When LiCaCoH6 [F-43m] is calculated with DFT-PBEsol, the Hill-averaged shear modulus GH is 31.76 GPa, the VRH Young's modulus is 78.73 GPa, the elastic stiffness c11 is 98.74 GPa, the elastic stiffness c12 is 26.24 GPa and the elastic stiffness c44 is 29.07 GPa. We ran GFN1-xTB (tight binding) on In2Al3GaP4As2 [#5] and found that its Hill-averaged shear modulus GH is 26.25 GPa, its VRH Young's modulus is 69.83 GPa, its maximum phonon frequency at Γ (simulation cell) is 401.0 cm-1, its ΔE_mix vs. Imm2 InAl2P2As and Imm2 InGa2P2As is -20.94 meV per atom, its νH is 0.330 and its HV (empirical estimate) is 3.964 GPa. When ZrTa2Fe3 [P4/mmm] is calculated with SevenNet-l3i5 (machine-learned potential), the Hill-averaged shear modulus GH is 28.05 GPa, the VRH Young's modulus is 79.96 GPa, the elastic stiffness c11 is 242.9 GPa, the elastic stiffness c12 is 154.6 GPa, the elastic stiffness c13 is 139.9 GPa and the elastic stiffness c33 is 245.0 GPa. When ordered Sr0.75Ca0.25S [#65] is calculated with WC, the Hill-averaged shear modulus GH is 36.19 GPa, the VRH Young's modulus is 89.23 GPa, the νH is 0.233, the speed of sound (longitudinal, polycrystalline) is 5.470 km s⁻¹, the polycrystalline shear wave velocity is 3.228 km s⁻¹ and the Debye characteristic temperature from elastic data is 360.5 K. When Zr2BrCl3I4 [#1] is calculated with PET-OMat-S+D3(BJ) (machine-learned potential), the Hill-averaged shear modulus GH is 5.69 GPa, the VRH Young's modulus is 14.43 GPa, the maximum phonon frequency at Γ (simulation cell) is 371.6 cm-1, the ΔE_mix vs. C2/c ZrBr2I2 and C2/c ZrCl2I2 is 0.888 meV per atom and the νH is 0.268. We ran PET-OMAD-S (machine-learned potential) on ordered Zr2.5Ti0.5Zn2 [#123] (remark: doubtful: it relaxed to a cell whose proportions differ from the given one's by over 8%) and found that its Hill-averaged shear modulus GH is 25.39 GPa, its VRH Young's modulus is 70.33 GPa, its elastic stiffness c11 is 125.3 GPa, its elastic stiffness c12 is 78.08 GPa, its elastic stiffness c13 is 101.7 GPa and its elastic stiffness c33 is 109.5 GPa. When ilmenite cadmium metastannate is calculated with SevenNet-0 (machine-learned potential), the Hill-averaged shear modulus GH is 39.39 GPa, the VRH Young's modulus is 107.5 GPa, the elastic stiffness c11 is 229.4 GPa, the elastic stiffness c12 is 126.6 GPa, the elastic stiffness c13 is 88.92 GPa and the elastic stiffness c33 is 161.5 GPa. We ran PET-OMat-S (machine-learned potential) on ZrPt6Ag [P4/mmm] and found that its Hill-averaged shear modulus GH is 71.94 GPa, its VRH Young's modulus is 192.9 GPa, its elastic stiffness c11 is 264.3 GPa, its elastic stiffness c12 is 163.3 GPa, its elastic stiffness c13 is 174.2 GPa and its elastic stiffness c33 is 268.1 GPa.